DFT results

When Al₃V in I4/mmm, tetragonal (tetragonal D0_22-ordered, space group I4/mmm (No. 139)) is calculated with RPBE + defect scattering theory (remark: not checked against measurements; only the initial slope, as a whole at.% may add far less; it's magnetic in only some functionals), the dilute-limit defect resistivity per at.% of excess V, compensated by V antisites on the Al 2b sublattice is 112 micro-ohm cm.

We ran r2SCAN + defect scattering theory on VSi2 in P6222 (remark: not checked against measurements; only the initial slope, as a whole at.% may add far less) and found that its off-stoichiometry residual resistivity coefficient per at.% V excess, for V atoms occupying Si sites at low defect concentration is 58.8 micro-ohm cm and its residual resistivity per at.% excess Si in the dilute limit, with V vacancies as the compensating defect is 105 micro-ohm cm.